## Ti3C2O(010) surface (space group C2/m), 9.1 Å film
PBEsol results
vacuum work function: 3.29 eV

## Cd2Zn3Hg3S6Se2 (space group P1)
Stillinger-Weber (force field) results
bulk modulus B: 68 GPa

## Ca3SiO5 (space group P63mc), neutral Ca vacancy, 36-atom cell, from the pure elements
HSE06 results
defect formation energy: 7.92 eV

## KNa2VO4 (space group I-42m)
HSE06 results
formation energy: -2.23 eV/atom

## α-tantalum hemicarbide (space group P-3m1), S on the C site, 1 in 9
HSE06 results
electronic DOS in a window of about ±0.4 eV centered on the Fermi energy: 0.269 states/eV per atom

## Cs2LiSb(010) surface (space group Cmcm), 21.8 Å film
SG4 results
remark: doubtful: it includes the strain energy of another functional's geometry
surface energy per unit area: 0.38 J m⁻²

## YZrSe3(010) surface (space group P21/m), 5.7 Å film
HSE06 results
vacuum work function: 4.28 eV

## Fr2KAlCl6(110) surface (space group Fm-3m), 7.5 Å film
PBEsol results
surface energy per unit area: 0.19 J m⁻²

## Mn5Si3-type Zr5Si3, Ir on the Zr site (8-fold site), 1 in 20
r2SCAN results
a: 7.945 Å
unit-cell parameter c: 5.534 Å
average bond length at the dopant site (8 nearest neighbors): 2.737 Å
relative variation of the volume per atom: -1.968 %

## In2Ga6N7Sb (space group Pm), C on the N site (site 5 of 7), 1 in 14
AM05 results
electronic DOS in a window of about ±0.4 eV centered on the Fermi energy: 0.083 states/eV per atom

## MgCuP (space group P63mc)
PBEsol results
directionally averaged hole effective mass (harmonic mean): 0.195 m_0
Hill shear modulus: 43.90 GPa
polycrystalline Young's modulus (Hill): 114.4 GPa
c11: 178.6 GPa
c12: 102.3 GPa

## Mg2Pt3Al (space group Cmmm), Cu on the Mg site (site 3 of 3), 1 in 12
PBEsol results
electronic DOS in a window of about ±0.4 eV centered on the Fermi energy: 0.216 states/eV per atom